First-principles data

| Compound | Case | Functional | Remark | Initial-state chemical shift of the O 1s binding energy from its mean in the defect-free film [eV] | ΔE_B(O 1s, initial state) with respect to the same site in the defect-free cell [eV] |
|---|---|---|---|---|---|
| reduced-density amorphous InGaZnO4 (ρ = 5.24 g cm⁻³) | O atom (bonded to 1 Ga and 3 Zn; 2.94 Å from the defect) at an O vacancy holding one H (charge +1; as H on metal; the missing O was bonded to 1 In, 1 Ga and 1 Zn; nearest metals Zn at 1.8 Å, In at 2.0 Å, Ga at 2.8 Å, Zn at 3.0 Å and Zn at 3.3 Å) | DFT-r2SCAN | not checked against measurements; a learned potential made the glass; the structure isn't a minimum in HSE06; without the cell's charged background, about 0.2 eV higher per unit of positive charge; with the core hole its sign may differ | 0.47 | 0.07 |